First-principles data

tailed-C7 adsorbed on Rh(111), tailed-C7: a ring of six bare carbon atoms with a seventh on it / RPBE//rev-vdW-DF2 (remark: the same calculation in rev-vdW-DF2 missed its lab check) / E_f (vs. CH4(g), H2(g)) 15.42 eV
gas-phase reaction B(NCO)3 → B(NCO)2 + NCO / CCSD(T)//PBE0-D3(BJ) (remark: not checked against measurements) / bond dissociation enthalpy at 298 K 548.1 kJ mol⁻¹
gas-phase reaction SbMe2Ph → SbMe2 + Ph / ωB97M(2)//PBE0-D3(BJ) (remark: not checked against measurements) / bond dissociation enthalpy at 298 K 300.9 kJ mol⁻¹
oxygen vacancy in amorphous In–Ga–Zn–O (In:Ga:Zn = 3:1:1), mean value over the sites / HISS (remark: a learned potential made the glass; not checked against measurements) / minimum one-hop energy barrier for vacancy migration, charge +2 0.62 eV
Ru(CH3C(O)CC(CH3)O)* on Al-terminated RuAl(100) / rev-vdW-DF2 (remark: this method missed its lab check) / formation energy ΔEf with respect to solid ruthenium and gaseous CH4, H2O and H2 4.91 eV
(0001) face of beta-Si3N4 bearing 6.0 NH2 and 6.0 NH species per square nanometre, C atom (in C5H13O2Si; bonded to 2 H and 2 C) of the adsorbed product of the step N-H* + Si(nPr)(OMe)3 → N-Si(nPr)(OMe)2* + MeOH, θ = 0.67 nm⁻² / r²SCAN ΔSCF on r²SCAN+rVV10 geometries (remark: its lab check passed, but had no case like this; the product may have lower forms) / C 1s core-electron binding energy (CEBE) from the adsorbate-free substrate's vacuum level on a scale anchored to one measured line 289.24 eV
aqueous [Pb(NH3)5]²⁺, roughly square pyramidal, singlet / B3LYP-D4/C-PCM with 12 explicit outer waters / Pb–NH₃ distance (mean) 2.620 Å / total number of HBs donated to the outer solvating waters 5 / number of HOH···solute hydrogen bonds from the outer waters 0.00
CH3NC(CH3)NCH2 on the mixed aluminum/nickel-terminated NiAl (110) surface / detailed balance with unit sticking on r²SCAN+rVV10//rev-vdW-DF2 (remark: the same calculation in rev-vdW-DF2 missed its lab check on binding energies) / log10 of the desorption rate constant in s⁻¹ at 200 °C -9.0 / log10 of the desorption rate constant in s⁻¹ at 300 °C -4.1 / log10 of the desorption rate constant in s⁻¹ at 400 °C -0.7
the reaction CH3CH* → CH3C* + H* on Si-terminated MnP-type RhSi(011) (axes b < a < c) / rev-vdW-DF2 (remark: not checked against measurements) / reaction energy with each species adsorbed separately 0.83 eV
amorphous InGaZnO4 of low density (5.53 g/cm³), O atom (neighbours Ga at 1.86 Å (which has 4 O), Ga at 1.94 Å (4 O), In at 2.06 Å (5 O); 2.79 Å from the defect) at interstitial H (charge -1; as H on metal; nearest metals Ga at 1.6 Å, Zn at 1.7 Å, Ga at 3.1 Å, Ga at 3.1 Å and Ga at 3.1 Å) / LAK ΔSCF on r²SCAN geometries (remark: not checked against measurements; a learned potential made the glass; usually not the lowest form at this charge; without the cell's charged background, about 0.2 eV higher per unit of positive charge) / O 1s XPS binding energy shift vs. the mean over O atoms in the defect-free film -0.17 eV
Al(111)/w-Al0.67Sc0.33N(0001)/Al(111) capacitor in short circuit, 8 cation planes thick, ordered alloy with zigzag chains of the rarer cation, fcc Al strained to fit the film, abrupt single-domain model, with 1 N removed and 1 O added for each outermost cation at its top interface, polarized toward the top interface, at the interface that the polarization points toward / r²SCAN+rVV10 (remark: not checked against measurements; an electrode reconstructed) / Al–Al contact density across the film/electrode interface 14.5 per nm² / length of the closest film–electrode Al···Al contact 2.52 Å / ⟨d⟩ of Al(film)–Al(electrode) contacts 2.73 Å / number of contacts from film Sc to electrode Al, normalized by interface area 10.9 per nm² / minimum d(Sc–Al) across the interface (film Sc, electrode Al) 2.83 Å / mean separation of film Sc and electrode Al atoms in contact across the interface 2.85 Å
a-ZrO2, one Ne atom, transition-state structure in the ring of 4 Zr and 4 O forming one cell's limiting constriction, whose centre lies 1.56 Å from the nearest atom of the undistorted network, shortest contact 2.07 Å from guest Ne to host O / r²SCAN+rVV10 (remark: a learned potential made the glass) / Ne Bader charge -0.05 e / maximum host-atom displacement 0.63 Å / E_strain (glass) 1.17 eV
adsorbate-free Cu (111) facet, C atom (bonded to 2 O and C) of intact adsorbed tBuCOOH, θ = 1.14 nm⁻² / PBEsol ΔSCF on r²SCAN+rVV10 geometries (remark: its lab check passed, but had no case like this) / C 1s core-electron binding energy (CEBE) from EF on a scale anchored to one measured line 287.47 eV
HfSi [Pnma], interstitial Hf, Hf-Hf dumbbell on Hf's site, lowest such form found / PBEsol + dilute-defect thermodynamics (remark: not checked against measurements) / effective defect formation energy E_f,eff from the local Arrhenius slope of concentration at 300 °C, stoichiometric compound 9.08 eV / Arrhenius formation energy at 300 °C in Hf-rich material (0.2 at.% excess Hf) 6.73 eV / Arrhenius formation energy at 300 °C in Si-rich material (0.2 at.% excess Si) 10.58 eV
alpha-quartz SiO2 [P3221], Sn on Si's site next to a vacancy of O, charge +1, spin 1/2, about C1 symmetry / DD-PBE0 on HSE06 geometries (remark: this charge is never the stable one) / total oxygen spin population 0.34 electrons / total silicon spin population 0.01 electrons / total tin spin population 0.65 electrons
reaction Ir(EtCp)(cod)* + O* → Ir(cyclo[C(CHCH3)CHCHCHCH])(cod)* + OH* on Ir(111), cod: 1,5-cyclooctadiene / harmonic transition-state theory on optB88-vdW//rev-vdW-DF2 (remark: the same calculation in rev-vdW-DF2 missed its lab check on barriers) / log10 of the site-normalized forward rate constant in s⁻¹ at unit coverages, 200 °C 1.3 / log10 of the site-normalized forward rate constant in s⁻¹ at unit coverages, 300 °C 3.4 / log10 of the site-normalized forward rate constant in s⁻¹ at unit coverages, 400 °C 5.0 / log10 of the backward rate constant in site⁻¹ s⁻¹ at 300 °C and unit coverages -16.7